First-principles data

PBEsol run on SrMg2Zr3N6 (C2/m) finished: longitudinal sound speed in the polycrystalline material = 7.705 km/s, polycrystalline shear wave velocity = 4.543 km/s, Debye temperature derived from elastic moduli = 645.1 K
PBEsol run on Sr₂Ag₂AsPO₈ (Amm2, orthorhombic) finished: longitudinal sound speed in the polycrystalline material = 4.844 km/s, polycrystalline shear wave velocity = 2.152 km/s, Debye temperature derived from elastic moduli = 297.1 K
HISS run on Ti₃Zn (Pm3̄n, cubic) finished: longitudinal sound speed in the polycrystalline material = 6.585 km/s, polycrystalline shear wave velocity = 3.855 km/s, Debye temperature derived from elastic moduli = 504.9 K
r2SCAN run on InAl₂As₃ (Pmn2₁, orthorhombic) finished: longitudinal sound speed in the polycrystalline material = 5.241 km/s, polycrystalline shear wave velocity = 2.972 km/s, Debye temperature derived from elastic moduli = 338.4 K
PET-OMat-S (machine-learned potential) run on Al3InP3Sb (Pmm2) finished: longitudinal sound speed in the polycrystalline material = 5.720 km/s, polycrystalline shear wave velocity = 3.233 km/s, Debye temperature derived from elastic moduli = 369.7 K
HSE06 run on Ta3Pt (Pm-3n) finished: longitudinal sound speed in the polycrystalline material = 4.736 km/s, polycrystalline shear wave velocity = 2.555 km/s, Debye temperature derived from elastic moduli = 329.1 K
PBEsol run on Ba₃Sr₃S₂Se₄ (C2, monoclinic) finished: longitudinal sound speed in the polycrystalline material = 4.134 km/s, polycrystalline shear wave velocity = 2.382 km/s, Debye temperature derived from elastic moduli = 249.9 K
PET-OMat-S (machine-learned potential) run on TaPt₃ (Pm3̄m, cubic) finished: longitudinal sound speed in the polycrystalline material = 4.260 km/s, polycrystalline shear wave velocity = 1.740 km/s, Debye temperature derived from elastic moduli = 233.1 K
PBEsol run on YScSeS (Pm, monoclinic) finished: longitudinal sound speed in the polycrystalline material = 5.816 km/s, polycrystalline shear wave velocity = 3.358 km/s, Debye temperature derived from elastic moduli = 407.8 K
r2SCAN run on SrEuPt₂Ge₆ (Amm2, orthorhombic) finished: longitudinal sound speed in the polycrystalline material = 4.058 km/s, polycrystalline shear wave velocity = 2.105 km/s, Debye temperature derived from elastic moduli = 256.9 K
PET-OMat-S (machine-learned potential) run on NbNiCuIn (F4̄3m, cubic) finished: longitudinal sound speed in the polycrystalline material = 4.825 km/s, polycrystalline shear wave velocity = 2.259 km/s, Debye temperature derived from elastic moduli = 305.6 K
PET-OMAD-S (machine-learned potential) run on HfNH (F4̄3m, cubic) finished: longitudinal sound speed in the polycrystalline material = 5.714 km/s, polycrystalline shear wave velocity = 3.337 km/s, Debye temperature derived from elastic moduli = 513.0 K
HSEsol run on LaAgMg₃In₂ (P4̄m2, tetragonal) finished: longitudinal sound speed in the polycrystalline material = 4.340 km/s, polycrystalline shear wave velocity = 2.585 km/s, Debye temperature derived from elastic moduli = 293.5 K
PBEsol run on Ca2FeCo3Si4 (C222) finished: longitudinal sound speed in the polycrystalline material = 6.946 km/s, polycrystalline shear wave velocity = 4.147 km/s, Debye temperature derived from elastic moduli = 559.1 K
r2SCAN run on Mg₂Si₂AsP₃ (C2, monoclinic) finished: longitudinal sound speed in the polycrystalline material = 6.884 km/s, polycrystalline shear wave velocity = 3.728 km/s, Debye temperature derived from elastic moduli = 446.2 K
PBEsol run on K₂ThSnSe₃S (Pm, monoclinic) finished: longitudinal sound speed in the polycrystalline material = 3.592 km/s, polycrystalline shear wave velocity = 2.045 km/s, Debye temperature derived from elastic moduli = 218.9 K
SevenNet-0 (machine-learned potential) run on La₇Al (Fm3̄m, cubic) finished: longitudinal sound speed in the polycrystalline material = 2.415 km/s, polycrystalline shear wave velocity = 1.057 km/s, Debye temperature derived from elastic moduli = 109.9 K
PBEsol run on Ca₃MnC₄ (C2/m, monoclinic) finished: longitudinal sound speed in the polycrystalline material = 6.227 km/s, polycrystalline shear wave velocity = 3.475 km/s, Debye temperature derived from elastic moduli = 465.8 K
PBEsol run on InAl₄P₂Sb₃ (Cm, monoclinic) finished: longitudinal sound speed in the polycrystalline material = 4.996 km/s, polycrystalline shear wave velocity = 2.763 km/s, Debye temperature derived from elastic moduli = 309.0 K
MACE-MPA-0 (machine-learned potential) run on Er₃InO (Pm3̄m, cubic) finished: longitudinal sound speed in the polycrystalline material = 3.909 km/s, polycrystalline shear wave velocity = 2.330 km/s, Debye temperature derived from elastic moduli = 274.9 K
PBEsol run on La₂NiPtSi₂ (Pc, monoclinic) finished: longitudinal sound speed in the polycrystalline material = 4.466 km/s, polycrystalline shear wave velocity = 2.134 km/s, Debye temperature derived from elastic moduli = 260.4 K
PBEsol run on TiV2CN2 (Cm) finished: longitudinal sound speed in the polycrystalline material = 9.819 km/s, polycrystalline shear wave velocity = 5.739 km/s, Debye temperature derived from elastic moduli = 912.2 K
PBEsol run on BeZn₃S₄ (I4̄2m, tetragonal) finished: longitudinal sound speed in the polycrystalline material = 5.953 km/s, polycrystalline shear wave velocity = 3.227 km/s, Debye temperature derived from elastic moduli = 410.8 K
PET-OMAD-S (machine-learned potential) run on LaNiSb (F4̄3m, cubic) finished: longitudinal sound speed in the polycrystalline material = 4.133 km/s, polycrystalline shear wave velocity = 2.152 km/s, Debye temperature derived from elastic moduli = 251.2 K
PBEsol run on TaCoGe (P6₃mc, hexagonal) finished: longitudinal sound speed in the polycrystalline material = 5.257 km/s, polycrystalline shear wave velocity = 2.909 km/s, Debye temperature derived from elastic moduli = 399.1 K
PBEsol run on Co₄Al₄SiGe (C2/m, monoclinic) finished: longitudinal sound speed in the polycrystalline material = 7.214 km/s, polycrystalline shear wave velocity = 4.126 km/s, Debye temperature derived from elastic moduli = 581.9 K
PBEsol run on B₄PAs₂Sb (Pmm2, orthorhombic) finished: longitudinal sound speed in the polycrystalline material = 7.602 km/s, polycrystalline shear wave velocity = 4.827 km/s, Debye temperature derived from elastic moduli = 654.6 K
PBEsol run on RuNiCuAl₃ (Amm2, orthorhombic) finished: longitudinal sound speed in the polycrystalline material = 6.143 km/s, polycrystalline shear wave velocity = 3.251 km/s, Debye temperature derived from elastic moduli = 460.2 K
PET-OMAD-S (machine-learned potential) run on MoV₂ (Fd3̄m, cubic) finished: longitudinal sound speed in the polycrystalline material = 6.168 km/s, polycrystalline shear wave velocity = 2.908 km/s, Debye temperature derived from elastic moduli = 406.5 K
PET-MAD-S 1.6 (machine-learned potential) run on La₄N₃ (Pm3̄m, cubic) finished: longitudinal sound speed in the polycrystalline material = 4.988 km/s, polycrystalline shear wave velocity = 2.846 km/s, Debye temperature derived from elastic moduli = 343.2 K
PBEsol run on Pd₉InSn₂ (P3̄m1, trigonal) finished: longitudinal sound speed in the polycrystalline material = 4.662 km/s, polycrystalline shear wave velocity = 2.188 km/s, Debye temperature derived from elastic moduli = 293.0 K
PBEsol run on Mg₂Hg₄SeS₅ (Cm, monoclinic) finished: longitudinal sound speed in the polycrystalline material = 3.581 km/s, polycrystalline shear wave velocity = 1.608 km/s, Debye temperature derived from elastic moduli = 184.9 K